LAK on r2SCAN+rVV10 geometries predicts that 2H-phase MoS$_2$ (P63/mmc) with 6.25% substitution of I for S (dopant density 2.3×10²¹ cm⁻³) (neutral dopants periodically arranged in the layered bulk, cell fixed to the undoped r2SCAN+rVV10 one, spin-orbit interaction omitted) (remark: not checked against measurements) has an energy of the conduction valley at K relative to the band edge in the undoped host of 0.039 eV and a change on doping of the K conduction-band valley energy relative to E$_C$ of 0.233 eV.